interstitial K in amorphous Ru₇₀Ta₃₀, relaxation started from the biggest holes in the network, averaged over sites by PBEsol on r²SCAN geometries (remark: not checked against measurements; a learned potential made the glass) → solution energy (against bulk K) 5.14 eV
MoC (P-6m2), interstitial Mn by PBEsol on r²SCAN geometries (remark: not checked against measurements) → solution energy (against bulk Mn) 5.81 eV